{"compound": "α-cristobalite SiO2(101) surface with 4.9 single silanol groups/nm²", "system": "reaction O-Zr(C5H5)(NMe2)2* + NH3 → O-Zr(NH2)(NMe2)2* + CpH (co-reactant's ligand exchange; following O-H* + ZrCp(NMe2)3 → O-Zr(C5H5)(NMe2)2* + HNMe2; the grafted Zr is bonded to one O of the surface), in-plane supercell area of 1.63 nm²", "method": "transition-state theory on HSE06-D3(BJ)//r2SCAN+rVV10", "remark": "r2SCAN+rVV10 missed its lab check on barriers; a barrierless path may exist; a higher saddle may lie on the way; the products lie above the transition state", "log10 of the first-order rate constant in s⁻¹ for barrier crossing from the adsorbed state at 300 °C": 0.0, "log10 of the first-order rate constant in s⁻¹ for barrier crossing from the adsorbed state at 400 °C": 1.9}